Cs2SI2Br4 (I4/mmm) by PBEsol+D3(BJ) (remark: doubtful) => harmonic average of the effective mass of holes over crystal directions 0.987 mₑ
Re3Se2Te4 (P-6m2) by vdW-DF-cx+SOC => net magnetization 0.01 μB/atom